Simulation summary

Bi2Ge3S6 [C2/m], electrons
functional: HSE06 + spin-orbit coupling
thermopower S with 1e+18 carriers/cm³ at 300 K: -340 μV/K
thermopower S with 1e+19 carriers/cm³ at 300 K: -160 μV/K
thermopower S with 1e+20 carriers/cm³ at 300 K: -35 μV/K
thermopower S with 1e+21 carriers/cm³ at 300 K: -29 μV/K

CrTeSe4 [#12], at 600 K
functional: r2SCAN+rVV10
cubic-to-harmonic force ratio in percent at classical thermal displacements: 25
percentage contribution of four-phonon processes to the scattering of heat-carrying phonons: 10
percentage contribution of tunneling to thermal conductivity: 2